DFT results

Ga2AlPAs2 in Imm2 by HSE06 -> computed E_g^dir 2.042 eV